ωB97X-D3(BJ) gives the reaction of SiH$_{2}$ClF with HF to form SiH$_{2}$F$_{2}$ and HCl in the gas phase a length of the newly formed Si–F bond in the first product of 1.59 angstrom, a first-product Mayer bond order for the newly created Si–F bond of 1.12, a Hirshfeld charge q(Si) in the first product of 0.53 e, a r(H–Cl) for the bond formed in the second product of 1.28 angstrom and a H-Cl Mayer BO (bond formed, product 2) of 0.99.